First-principles data

The ligand transfer F* + SiHCl(CH3)2 → Cl* + SiHF(CH3)2, which hands Cl to a top Ca atom (originally bonded to 7 F) on (111) surface of CaF2 (in-plane supercell area: 1.52 nm2) was studied in RPBE//r²SCAN+rVV10 (remark: r2SCAN+rVV10 missed its lab check on barriers; a barrierless path may exist; a lower path may exist), where its ΔE‡ relative to the adsorbed state equals 0.92 eV, its transition-state energy relative to the separated reactants equals 1.13 eV, its reverse barrier from the adsorbed products equals 1.26 eV and its largest cumulative energy rise from any state to a later one on the reaction and desorption pathway equals 1.13 eV.
C-for-Si substitution at the (011) twin interface in TiSi2 with the C54 structure (1 solute atom per 1.13 nm², axes chosen with a < b < c) was studied in RPBE (remark: not checked against measurements), where its segregation energy from its most stable form, off the lattice sites beside an empty Si site, in bulk TiSi2 (negative if bound) (most stable site) equals -0.60 eV.
An Ag atom occupying a Zn lattice site next to a N atom occupying an O lattice site in wurtzite ZnO (charge 0, spin 1, about C1 symmetry, nucleus: Zn with 3 O at 1.95 Å and 1 N at 2.08 Å, 2.08 Å from the atom with the most spin) was studied in HSE06 (remark: the ground state is unsure), where its ⁶⁷Zn quadrupolar coupling constant CQ equals 25.5 MHz, its ηQ equals 0.15, its integrated spin magnetization in the atom's Voronoi volume equals 0.055 electrons, its Ns↑ − Ns↓ in the atom's PAW sphere equals -0.003 electrons, its local p-channel spin population (PAW-sphere projection) equals 0.022 electrons and its d-projected spin magnetization within the atom's PAW sphere equals 0.036 electrons.
perovskite SrHfO3 with 1 La and 1 Li both substituting for Sr per 8 formula units (lowest in energy of the configurations tested, no applied stress, space group Pm, referred to pseudocubic axes a ≤ b ≤ c) was studied in PBEsol (remark: not checked against measurements), where its a-axis lattice constant equals 4.054 angstrom, its cell length b equals 4.059 angstrom, its unit-cell dimension c equals 4.060 angstrom, its V_cell/Z equals 66.80 Å^3, its mean interoctahedral B–X–B bond angle equals 154.3 degrees and its greatest deviation of any interaxial angle from 90° equals 0.8 degrees.
Within HSE06 on r²SCAN geometries, a Ga atom (neighbours O at 1.81, 1.82, 1.88 and 1.90 Å; nearest metal Zn at 2.78 Å; 4.67 Å from the defect) at an O vacancy holding one H (charge 0; as H on metal; the missing O was bonded to 2 Ga and 1 Zn; nearest metals Zn at 1.7 Å, Ga at 2.1 Å, Ga at 2.1 Å, Ga at 3.4 Å and Zn at 3.4 Å) in amorphous oxide of Ga and Zn in the atomic ratio 1:2 (remark: a learned potential made the glass; it may ionize in a larger cell; this form is never the stable one in HSE06) is found to have a Ns↑ − Ns↓ in the atom's PAW sphere of 0.002 electrons, a l = 1 projected spin population in the atom's PAW augmentation sphere of 0.002 electrons and a d spin density integrated over the atom's PAW sphere of 0.001 electrons.
surface-bound Ir(C2H4)2(acac) on Ir(100) (acac: acetylacetonate) was studied in detailed balance with unit sticking on rev-vdW-DF2 (remark: this method missed its lab check on binding energies), where its log₁₀ of the desorption rate coefficient in s⁻¹ at 200 °C equals -18.5, its log₁₀ of the desorption rate coefficient in s⁻¹ at 300 °C equals -11.7 and its log₁₀ of the desorption rate coefficient in s⁻¹ at 400 °C equals -7.1.
CH3Br adsorbed on Si-terminated Mo5Si3(110) was studied in r²SCAN+rVV10//rev-vdW-DF2 (remark: the same calculation in rev-vdW-DF2 missed its lab check), where its binding energy to the surface (negative if bound) equals -0.69 eV and its formation energy referenced to gas-phase CH4, HBr and H2 equals 0.16 eV.
Within RPBE + harmonic transition-state theory on rescaled rev-vdW-DF2 geometries and vibrations, N in-diffusion at Al-terminated Al3Ti(110) (nitrogen coverage 1.4 nm⁻², from the most favorable site on the surface to the most favorable one at most 2.15 Å beneath it) (remark: not checked against measurements) is found to have a log₁₀(k/s⁻¹) at 200 °C of 1.2, a log₁₀(k/s⁻¹) at 300 °C of 3.3 and a log₁₀(k/s⁻¹) at 400 °C of 4.8.
the Cl_O defect in a-In-Ga-Zn-O with a cation ratio of In:Ga:Zn = 2:1:1 was studied in HSE06 (remark: a learned potential made the glass; not checked against measurements; a lower hop is often missed; one hop doesn't show how mobile it is), where its standard deviation across sites of the lowest single-hop activation energy of Cl, charge +1 equals 0.68 eV.
Within LAK on r²SCAN geometries, a Zn atom (bonded to 4 O; 2.85 Å from the defect) at interstitial H (charge -1; as H on metal; nearest metals Ga at 1.5 Å, Zn at 2.8 Å, Zn at 2.9 Å, Ga at 3.1 Å and Ga at 3.2 Å) in amorphous Ga-Zn oxide (Ga:Zn = 1:1) (remark: such values missed their lab check; a learned potential made the glass; usually not the lowest form at this charge) is found to have a ⁶⁷Zn C_Q of -24.3 MHz.
Within ωB97M-V//r²SCAN+rVV10, the reaction Sn(SCH3)* + 3 F* → Sn vacancy + SnF3(SCH3)(g) at a top Sn atom (originally bonded to 6 F) on (001) surface of SnF4 (in-plane supercell area: 1.65 nm2) (remark: not checked against measurements) is found to have a desorption energy of the volatile etch product of 4.44 eV.
Within r2SCAN, cleavage along the (101) plane of IrSi in Pnma (MnP-type, b < a < c, cleaved between atomic layers 0.98 Å apart, both faces Si-terminated) is found to have a rigid decohesion energy at an opening of 0.15 Å of 0.181 J/m², a rigid decohesion energy at an opening of 0.3 Å of 0.598 J/m², a rigid decohesion energy at an opening of 0.45 Å of 1.119 J/m², a rigid decohesion energy at an opening of 0.51 Å of 1.338 J/m², a rigid decohesion energy at an opening of 0.6 Å of 1.666 J/m² and a rigid decohesion energy at an opening of 0.8 Å of 2.357 J/m².